DFT results

C15b ZrNi₅
functional: r²SCAN
remark: doubtful
density of electronic states g(E) within roughly 0.4 eV on either side of the Fermi level: 0.865 states/eV per atom
spin polarization near the Fermi level: -45.93 %

Li₂PdIn [F4̄3m, cubic]
functional: GGA-PBEsol
remark: doubtful
density of electronic states g(E) within roughly 0.4 eV on either side of the Fermi level: 0.373 states/eV per atom

W3Mo2 [I4/mmm], Ta substituting for Mo, 1 in 10
functional: r²SCAN
density of electronic states g(E) within roughly 0.4 eV on either side of the Fermi level: 0.443 states/eV per atom

ZrMoSe₂Te₂ [P3m1, trigonal], antimony at the selenium position (next to 3 Zr), Sb doping level: 12.5%
functional: rev-vdW-DF2
density of electronic states g(E) within roughly 0.4 eV on either side of the Fermi level: 0.483 states/eV per atom

nickel disilicide (NiSi₂) [Fm3̄m, cubic], tin at the silicon position, 1/16 substitution
functional: SCAN
density of electronic states g(E) within roughly 0.4 eV on either side of the Fermi level: 0.282 states/eV per atom

VZn3 [Pm-3m], Nb substituting for V, 1 in 8
functional: RPBE
density of electronic states g(E) within roughly 0.4 eV on either side of the Fermi level: 0.480 states/eV per atom

AuSn₂ [Fm3̄m, cubic], neutral interstitial tin, 24 atoms per supercell
functional: r2SCAN+rVV10
density of electronic states g(E) within roughly 0.4 eV on either side of the Fermi level: 0.434 states/eV per atom

Pt6SiGe2 [P-6]
functional: DFT-LDA
density of electronic states g(E) within roughly 0.4 eV on either side of the Fermi level: 0.219 states/eV per atom

VCrB₄ [Immm, orthorhombic]
functional: DFT-LDA
density of electronic states g(E) within roughly 0.4 eV on either side of the Fermi level: 0.495 states/eV per atom

LaMnSi₂ [Cmcm, orthorhombic], neutral interstitial manganese, 32 atoms per supercell
functional: r²SCAN
density of electronic states g(E) within roughly 0.4 eV on either side of the Fermi level: 0.429 states/eV per atom
spin polarization near the Fermi level: -16.23 %
net spin magnetization integrated over the cell: 17.35 μ_B
maximum atom-resolved spin moment: 2.169 μ_B

W₃MoSi₈ [P2/m, monoclinic], neutral carbon at an interstitial site, 24 atoms per supercell
functional: r²SCAN
density of electronic states g(E) within roughly 0.4 eV on either side of the Fermi level: 0.133 states/eV per atom

RuCoNi3Al5 [Amm2]
functional: GGA-PBE
density of electronic states g(E) within roughly 0.4 eV on either side of the Fermi level: 0.452 states/eV per atom
spin polarization near the Fermi level: -1.46 %
maximum atom-resolved spin moment: 0.634 μ_B

HfWO4 [P4/mmm], neutral Hf-on-W antisite, 24-atom cell
functional: GGA-PBE
remark: doubtful
density of electronic states g(E) within roughly 0.4 eV on either side of the Fermi level: 0.522 states/eV per atom

Sn5PbCd2Se2Te6 [Fmmm]
functional: optB88-vdW
density of electronic states g(E) within roughly 0.4 eV on either side of the Fermi level: 0.156 states/eV per atom

Ta₃MoO₆ [R3, rhombohedral]
functional: r2SCAN+rVV10
density of electronic states g(E) within roughly 0.4 eV on either side of the Fermi level: 0.519 states/eV per atom

InAg₃O₂ [R3̄m, rhombohedral], magnesium at the indium position, 1/4 substitution
functional: DFT-LDA
density of electronic states g(E) within roughly 0.4 eV on either side of the Fermi level: 0.167 states/eV per atom